With rev-vdW-DF2, we obtain for *SiH$_2$ → *SiH + *H over Ru(10-15) (remark: not checked against measurements) a reaction energy (each species adsorbed separately) of -0.93 eV.
With RPBE//rev-vdW-DF2, we obtain for the reaction CH2C(O)CHCHCHCHCH* → CH2C(O)CHCHCH* + C2H2* on Mo(110) (remark: not checked against measurements) a reaction energy (each species adsorbed separately) of -0.94 eV.